Relaxed structures from a DFT study of Co on Si's site at the 90° Shockley partial in Si (Fd-3m)

They can include metastable forms and reference structures, such as a clean host or a free molecule. Learned potentials proposed many of the starting structures, and made any amorphous part.

The defect in the dipole's cell (CoSi575, net moment 1 μB), relaxed in r2SCAN:
576
Lattice="18.8602 -18.9094 0.0129 21.0645 18.9094 -0.0214 0 0 15.3992" pbc="T T T"
Si 19.638 -16.151 0.012
Si 21.826 -15.349 0.017
Si 15.062 -13.009 0.01
Si 21.738 -12.991 0.013
Si 17.285 -12.21 0.014
Si 23.922 -12.161 0.014
Si 10.547 -9.876 0.014
Si 17.26 -9.843 0.013
Si 23.901 -9.819 0.013
Si 19.487 -9.055 0.013
Si 19.521 -6.694 0.016
Si 26.132 -6.698 0.011
Si 8.261 -5.887 0.009
Si 15.071 -5.9 0.008
Si 21.75 -5.903 0.015
Si 28.344 -5.935 0.033
Si 15.172 -3.532 0.008
Si 21.855 -3.544 0.02
Si 3.68 -2.76 0.015
Si 17.446 -2.757 0.011
Si 24.089 -2.753 0.018
Si 17.748 -0.407 0.02
Si 1.078 0.395 0.017
Si 19.99 0.396 0.005
Si 20.263 2.747 0.014
Si 26.996 2.708 0.004
Si 33.992 2.686 -0.001
Si 7.34 2.792 0.001
Si 13.745 2.896 0.019
Si 29.313 3.401 0.041
Si 22.512 3.541 0.016
Si 36.206 3.535 -0.007
Si 15.955 3.607 0.011
Si 29.358 5.806 0.018
Si 16.015 5.943 0.009
Si 22.619 5.9 0.01
Si 31.601 6.627 -0.003
Si 18.227 6.71 0.006
Si 24.863 6.675 0.013
Si 24.894 9.042 0.005
Si 18.248 9.056 0.002
Si 20.457 9.848 -0.002
Si 27.13 9.821 0.012
Si 13.84 9.852 0.008
Si 13.812 12.195 0.026
Si 20.422 12.204 -0.01
Si 27.105 12.198 -0.002
Si 22.631 12.993 -0.009
Si 22.536 15.352 -0.015
Si 28.396 -3.594 0.054
Si 30.602 -2.847 0.145
Si 3.346 -0.4 0.074
Si 7.63 0.428 0.071
Si 13.353 0.613 0.267
Si 31.109 -0.611 0.722
Si 11.138 0.617 1.258
Si 33.327 -0.607 1.663
Si 11.722 -3.426 1.808
Si 10.579 2.869 1.761
Si 16.313 -16.152 1.928
Si 18.517 -15.35 1.936
Si 18.418 -12.993 1.935
Si 25.023 -12.96 1.924
Si 13.893 -12.262 1.935
Si 20.627 -12.201 1.936
Si 13.892 -9.868 1.929
Si 20.596 -9.844 1.935
Si 27.187 -9.82 1.911
Si 16.132 -9.066 1.94
Si 29.406 -9.099 1.929
Si 9.431 -9.048 1.941
Si 22.805 -9.044 1.938
Si 29.404 -6.781 1.938
Si 16.168 -6.689 1.944
Si 22.834 -6.694 1.94
Si 9.437 -6.641 1.929
Si 18.415 -5.909 1.942
Si 25.049 -5.911 1.935
Si 11.689 -5.827 1.87
Si 25.138 -3.56 1.944
Si 4.835 -3.539 1.945
Si 18.52 -3.545 1.949
Si 33.75 -2.897 1.92
Si 20.771 -2.753 1.943
Si 14.061 -2.702 1.913
Si 21.036 -0.399 1.938
Si 27.581 -0.428 1.945
Si 23.298 0.395 1.908
Si 37.681 0.395 1.875
Si 23.611 2.744 1.939
Si 4.074 2.759 1.931
Si 16.968 2.757 1.942
Si 32.723 3.374 1.924
Si 19.196 3.545 1.941
Si 25.899 3.503 1.946
Si 6.226 3.607 1.905
Si 12.713 3.732 1.924
Si 32.716 5.791 1.918
Si 19.298 5.9 1.933
Si 25.982 5.874 1.937
Si 12.734 6.04 1.93
Si 14.948 6.747 1.929
Si 21.523 6.695 1.934
Si 8.341 6.767 1.865
Si 28.268 9.021 1.936
Si 14.949 9.078 1.93
Si 21.556 9.055 1.927
Si 17.153 9.847 1.925
Si 23.782 9.843 1.927
Si 17.116 12.189 1.917
Si 23.756 12.208 1.92
Si 19.308 12.989 1.913
Si 25.981 13.003 1.924
Si 19.208 15.34 1.899
Si 21.394 16.142 1.904
Si 21.062 18.499 1.902
Si 31.596 -6.014 2.01
Si 27.352 -2.788 1.971
Si 7.058 -2.708 1.955
Si 14.535 -0.372 2.014
Si 4.477 0.412 1.995
Si 16.755 0.402 1.969
Si 30.372 2.638 2.031
Si 28.249 6.62 1.959
Si 31.58 -3.693 2.069
Si 6.791 -0.341 2.105
Si 29.775 0.341 2.354
Si 11.238 -0.341 3.467
Si 34.275 0.338 3.653
Si 9.468 3.683 3.697
Si 26.088 -9.072 3.843
Si 12.777 -9.034 3.846
Si 12.795 -6.634 3.826
Si 10.662 -2.65 3.756
Si 36.576 -0.419 3.767
Si 1.09 0.401 3.827
Si 26.507 0.37 3.837
Si 33.987 2.701 3.818
Si 13.686 2.786 3.832
Si 36.209 3.53 3.827
Si 9.45 6.007 3.767
Si 18.237 9.037 3.847
Si 20.413 12.193 3.84
Si 27.149 12.246 3.846
Si 22.62 12.984 3.842
Si 22.518 15.341 3.832
Si 18.113 16.143 3.826
Si 19.642 -16.149 3.861
Si 21.829 -15.345 3.867
Si 15.064 -13.014 3.854
Si 21.732 -12.994 3.862
Si 17.288 -12.216 3.859
Si 23.924 -12.196 3.859
Si 10.548 -9.875 3.862
Si 17.263 -9.851 3.86
Si 23.889 -9.853 3.859
Si 19.488 -9.062 3.861
Si 19.522 -6.702 3.862
Si 26.093 -6.745 3.857
Si 28.307 -6.043 3.857
Si 15.057 -5.871 3.867
Si 21.746 -5.906 3.864
Si 8.324 -5.807 3.863
Si 28.328 -3.737 3.87
Si 21.85 -3.551 3.864
Si 34.824 -3.615 3.865
Si 15.131 -3.494 3.875
Si 8.312 -3.39 3.854
Si 3.654 -2.769 3.858
Si 24.075 -2.76 3.864
Si 17.425 -2.743 3.876
Si 3.326 -0.408 3.86
Si 17.724 -0.392 3.935
Si 24.291 -0.405 3.858
Si 13.437 0.426 3.908
Si 19.993 0.397 3.896
Si 20.27 2.749 3.868
Si 26.982 2.699 3.897
Si 7.294 2.892 3.857
Si 22.52 3.542 3.864
Si 15.903 3.558 3.861
Si 29.355 5.82 3.916
Si 15.991 5.912 3.857
Si 22.627 5.905 3.858
Si 31.608 6.63 3.852
Si 18.209 6.687 3.856
Si 24.874 6.687 3.858
Si 11.643 6.771 3.854
Si 11.64 9.09 3.86
Si 24.91 9.061 3.851
Si 13.859 9.81 3.87
Si 20.445 9.837 3.851
Si 27.153 9.851 3.856
Si 13.849 12.129 3.893
Si 16.024 12.952 3.853
Si 30.464 -2.876 4
Si 29.319 3.425 3.978
Si 7.702 0.601 4.123
Si 29.897 -0.633 4.531
Si 9.906 0.607 5.126
Si 27.703 -0.619 5.569
Si 10.444 2.852 5.631
Si 11.713 -3.436 5.742
Si 33.437 -0.433 5.675
Si 37.705 0.395 5.688
Si 8.355 6.747 5.717
Si 21.106 18.508 5.732
Si 16.3 -16.157 5.778
Si 18.507 -15.358 5.787
Si 18.413 -12.999 5.788
Si 25.021 -12.946 5.798
Si 13.942 -12.208 5.78
Si 20.621 -12.209 5.789
Si 20.588 -9.853 5.789
Si 13.917 -9.833 5.77
Si 27.194 -9.83 5.763
Si 9.431 -9.052 5.79
Si 22.796 -9.061 5.784
Si 29.4 -9.068 5.794
Si 16.152 -9.049 5.783
Si 16.184 -6.681 5.782
Si 22.818 -6.715 5.789
Si 29.4 -6.747 5.801
Si 9.436 -6.65 5.786
Si 31.608 -6.016 5.822
Si 18.429 -5.905 5.788
Si 25.028 -5.945 5.783
Si 11.683 -5.834 5.765
Si 4.817 -3.553 5.776
Si 25.09 -3.611 5.791
Si 18.536 -3.546 5.789
Si 27.299 -2.902 5.777
Si 20.787 -2.751 5.793
Si 33.709 -2.798 5.763
Si 7.027 -2.71 5.769
Si 14.022 -2.695 5.824
Si 21.072 -0.401 5.813
Si 4.309 0.404 5.816
Si 23.312 0.402 5.808
Si 4.075 2.77 5.78
Si 16.955 2.753 5.792
Si 23.603 2.751 5.797
Si 19.19 3.538 5.789
Si 25.877 3.525 5.802
Si 32.862 3.506 5.778
Si 6.233 3.628 5.8
Si 12.658 3.585 5.759
Si 12.702 5.931 5.767
Si 19.295 5.897 5.783
Si 25.974 5.89 5.791
Si 32.787 5.879 5.771
Si 14.915 6.697 5.786
Si 21.523 6.688 5.783
Si 28.232 6.651 5.818
Si 14.938 9.036 5.796
Si 21.555 9.048 5.776
Si 28.261 9.04 5.791
Si 17.146 9.814 5.774
Si 23.78 9.834 5.777
Si 17.125 12.154 5.763
Si 23.75 12.199 5.767
Si 19.309 12.986 5.765
Si 25.972 12.991 5.768
Si 19.22 15.343 5.754
Si 21.406 16.145 5.759
Si 31.589 -3.699 5.854
Si 6.521 -0.375 5.881
Si 16.598 0.409 5.862
Si 30.639 2.678 5.876
Si 14.273 -0.333 5.955
Si 31.26 0.376 6.107
Si 9.812 -0.373 7.312
Si 10.409 -2.682 7.598
Si 36.734 -0.412 7.644
Si 26.804 0.327 7.592
Si 34.531 0.372 7.569
Si 9.463 3.678 7.59
Si 9.441 6.002 7.645
Si 19.637 -16.151 7.715
Si 21.826 -15.349 7.718
Si 15.073 -12.998 7.711
Si 21.737 -12.991 7.715
Si 17.294 -12.203 7.715
Si 23.922 -12.161 7.714
Si 10.551 -9.87 7.716
Si 17.265 -9.837 7.714
Si 23.9 -9.819 7.712
Si 12.787 -9.056 7.698
Si 19.491 -9.051 7.715
Si 26.107 -9.037 7.689
Si 12.817 -6.669 7.677
Si 19.525 -6.69 7.718
Si 26.131 -6.698 7.705
Si 8.26 -5.886 7.709
Si 15.074 -5.897 7.709
Si 21.753 -5.9 7.717
Si 28.344 -5.933 7.722
Si 28.394 -3.592 7.728
Si 34.815 -3.636 7.663
Si 8.185 -3.512 7.698
Si 15.174 -3.53 7.711
Si 21.86 -3.54 7.721
Si 3.68 -2.759 7.717
Si 17.45 -2.754 7.716
Si 24.096 -2.751 7.715
Si 17.757 -0.405 7.731
Si 24.479 -0.412 7.671
Si 1.074 0.395 7.726
Si 20.004 0.395 7.727
Si 20.265 2.746 7.719
Si 27.035 2.687 7.684
Si 34.02 2.702 7.703
Si 7.338 2.792 7.702
Si 13.744 2.895 7.721
Si 22.515 3.539 7.723
Si 36.227 3.546 7.697
Si 15.953 3.608 7.714
Si 29.371 5.805 7.728
Si 16.014 5.944 7.713
Si 22.62 5.899 7.713
Si 31.612 6.636 7.697
Si 11.644 6.747 7.687
Si 18.226 6.71 7.708
Si 24.864 6.674 7.718
Si 24.893 9.042 7.707
Si 11.642 9.071 7.696
Si 18.248 9.056 7.704
Si 13.849 9.83 7.721
Si 20.456 9.849 7.7
Si 27.129 9.825 7.714
Si 13.83 12.163 7.745
Si 20.422 12.205 7.693
Si 27.104 12.202 7.699
Si 16.026 12.939 7.676
Si 22.631 12.995 7.693
Si 22.536 15.354 7.688
Si 18.109 16.133 7.674
Si 30.615 -2.879 7.803
Si 3.343 -0.399 7.779
Si 7.626 0.427 7.77
Si 29.351 3.396 7.757
Si 13.351 0.613 7.969
Si 31.181 -0.639 8.24
Si 11.135 0.616 8.957
Si 33.351 -0.616 9.314
Si 11.722 -3.426 9.508
Si 10.578 2.868 9.462
Si 16.318 -16.151 9.638
Si 18.52 -15.348 9.642
Si 18.421 -12.991 9.639
Si 25.025 -12.955 9.625
Si 13.896 -12.262 9.635
Si 20.629 -12.198 9.638
Si 13.894 -9.868 9.629
Si 20.6 -9.842 9.637
Si 27.19 -9.81 9.612
Si 16.134 -9.065 9.641
Si 29.404 -9.079 9.633
Si 9.433 -9.047 9.642
Si 22.809 -9.04 9.639
Si 29.403 -6.754 9.642
Si 16.171 -6.687 9.645
Si 22.842 -6.691 9.64
Si 9.437 -6.641 9.63
Si 18.42 -5.906 9.644
Si 25.057 -5.906 9.632
Si 11.689 -5.827 9.57
Si 25.149 -3.557 9.639
Si 4.834 -3.537 9.646
Si 33.754 -2.901 9.601
Si 20.785 -2.75 9.647
Si 14.06 -2.702 9.613
Si 27.694 -0.453 9.623
Si 21.091 -0.402 9.648
Si 23.386 0.381 9.621
Si 37.688 0.397 9.612
Si 23.633 2.736 9.636
Si 4.075 2.762 9.633
Si 16.968 2.757 9.643
Si 32.735 3.371 9.622
Si 19.195 3.546 9.642
Si 25.924 3.48 9.634
Si 6.226 3.611 9.606
Si 12.711 3.732 9.625
Si 32.721 5.79 9.616
Si 19.298 5.901 9.634
Si 25.993 5.859 9.631
Si 12.734 6.04 9.633
Si 14.948 6.745 9.638
Si 21.522 6.696 9.634
Si 8.343 6.774 9.566
Si 28.269 9.023 9.635
Si 14.951 9.074 9.645
Si 21.556 9.056 9.628
Si 17.153 9.848 9.627
Si 23.781 9.844 9.628
Si 17.117 12.19 9.619
Si 23.756 12.21 9.622
Si 19.308 12.989 9.617
Si 25.98 13.006 9.625
Si 19.209 15.34 9.605
Si 21.395 16.143 9.611
Si 21.068 18.501 9.624
Si 31.596 -5.997 9.704
Si 18.529 -3.541 9.651
Si 27.363 -2.785 9.652
Si 7.058 -2.707 9.656
Si 14.533 -0.373 9.715
Si 4.476 0.414 9.698
Si 16.751 0.402 9.671
Si 30.413 2.565 9.735
Si 28.253 6.622 9.657
Si 31.571 -3.669 9.762
Si 6.79 -0.34 9.806
Si 29.943 0.19 9.976
Si 11.236 -0.342 11.165
Si 34.192 0.31 11.369
Si 9.468 3.686 11.397
Si 12.776 -9.038 11.546
Si 26.108 -9.035 11.544
Si 12.795 -6.636 11.526
Si 10.661 -2.65 11.456
Si 36.527 -0.424 11.479
Si 1.096 0.404 11.541
Si 33.971 2.681 11.522
Si 13.686 2.784 11.531
Si 36.197 3.519 11.532
Si 9.45 6.011 11.467
Si 31.608 6.624 11.549
Si 24.878 6.68 11.55
Si 18.237 9.039 11.549
Si 24.912 9.056 11.547
Si 20.413 12.194 11.543
Si 27.148 12.247 11.545
Si 22.62 12.984 11.543
Si 22.517 15.341 11.535
Si 18.103 16.145 11.527
Si 19.647 -16.145 11.566
Si 21.834 -15.338 11.569
Si 15.057 -13.023 11.556
Si 21.74 -12.985 11.563
Si 17.282 -12.22 11.561
Si 23.933 -12.18 11.56
Si 10.55 -9.879 11.562
Si 17.262 -9.853 11.561
Si 23.906 -9.831 11.56
Si 19.489 -9.061 11.562
Si 19.528 -6.7 11.563
Si 26.127 -6.696 11.557
Si 28.344 -5.953 11.561
Si 15.056 -5.873 11.567
Si 21.755 -5.902 11.565
Si 8.324 -5.807 11.563
Si 28.397 -3.614 11.574
Si 34.813 -3.613 11.56
Si 15.131 -3.495 11.574
Si 21.869 -3.546 11.567
Si 8.312 -3.391 11.553
Si 3.654 -2.768 11.561
Si 24.103 -2.757 11.571
Si 17.426 -2.743 11.574
Si 30.515 -2.635 11.616
Si 3.33 -0.407 11.567
Si 17.731 -0.394 11.63
Si 24.409 -0.413 11.582
Si 26.69 0.34 11.582
Si 13.433 0.426 11.606
Si 20.005 0.395 11.585
Si 20.276 2.747 11.563
Si 27.008 2.693 11.593
Si 7.295 2.894 11.557
Si 29.327 3.407 11.649
Si 22.528 3.538 11.556
Si 15.902 3.557 11.562
Si 29.362 5.808 11.602
Si 15.992 5.91 11.561
Si 22.63 5.902 11.554
Si 18.208 6.689 11.556
Si 11.642 6.778 11.554
Si 11.637 9.099 11.559
Si 13.851 9.831 11.575
Si 20.445 9.838 11.551
Si 27.153 9.852 11.554
Si 13.833 12.159 11.6
Si 16.018 12.956 11.552
Si 7.704 0.603 11.822
Co 29.708 -0.494 12.152
Si 9.908 0.608 12.825
Si 10.446 2.853 13.329
Si 11.712 -3.437 13.441
Si 33.256 -0.476 13.371
Si 37.677 0.389 13.388
Si 8.357 6.755 13.415
Si 21.089 18.507 13.434
Si 16.293 -16.161 13.479
Si 18.502 -15.359 13.488
Si 18.411 -13 13.488
Si 25.024 -12.941 13.497
Si 13.918 -12.237 13.48
Si 20.622 -12.206 13.489
Si 13.904 -9.852 13.47
Si 20.592 -9.849 13.488
Si 27.197 -9.819 13.462
Si 9.43 -9.055 13.487
Si 16.142 -9.061 13.482
Si 22.802 -9.052 13.484
Si 29.4 -9.051 13.491
Si 9.435 -6.652 13.484
Si 16.179 -6.69 13.481
Si 22.832 -6.704 13.49
Si 29.395 -6.725 13.499
Si 18.425 -5.91 13.485
Si 25.046 -5.924 13.487
Si 31.579 -5.937 13.508
Si 11.682 -5.836 13.464
Si 4.819 -3.554 13.476
Si 25.126 -3.586 13.502
Si 31.538 -3.587 13.522
Si 18.536 -3.55 13.486
Si 20.789 -2.753 13.489
Si 27.341 -2.845 13.506
Si 33.701 -2.802 13.465
Si 7.028 -2.71 13.469
Si 14.021 -2.697 13.522
Si 27.822 -0.56 13.484
Si 21.08 -0.404 13.498
Si 4.318 0.407 13.517
Si 23.325 0.399 13.486
Si 23.605 2.749 13.491
Si 4.08 2.773 13.481
Si 16.956 2.75 13.489
Si 32.809 3.443 13.474
Si 19.192 3.538 13.483
Si 25.878 3.522 13.491
Si 6.236 3.632 13.5
Si 12.659 3.586 13.457
Si 32.754 5.835 13.471
Si 12.703 5.932 13.463
Si 19.296 5.897 13.48
Si 25.974 5.887 13.485
Si 28.233 6.647 13.504
Si 14.914 6.702 13.485
Si 21.524 6.687 13.478
Si 14.933 9.044 13.494
Si 21.556 9.047 13.473
Si 28.261 9.037 13.484
Si 17.143 9.818 13.474
Si 23.782 9.831 13.473
Si 17.119 12.16 13.464
Si 23.751 12.197 13.465
Si 19.304 12.987 13.465
Si 25.973 12.99 13.467
Si 19.211 15.343 13.454
Si 21.399 16.145 13.459
Si 6.527 -0.375 13.581
Si 16.595 0.407 13.552
Si 30.56 2.59 13.554
Si 14.27 -0.335 13.651
Si 30.971 0.21 13.886
Si 9.816 -0.373 15.011
Si 34.427 0.346 15.244
Si 10.41 -2.683 15.297
Si 36.665 -0.418 15.324
Si 26.704 0.359 15.345
Si 9.465 3.678 15.288
Si 9.442 6.003 15.342
Si 12.782 -9.061 15.396
Si 26.108 -9.037 15.39
Si 12.815 -6.673 15.375
Si 34.801 -3.634 15.372
Si 8.187 -3.512 15.397
Si 24.413 -0.407 15.389
Si 11.646 6.747 15.382
Si 11.641 9.072 15.387
Si 16.017 12.943 15.378
Si 18.096 16.135 15.372
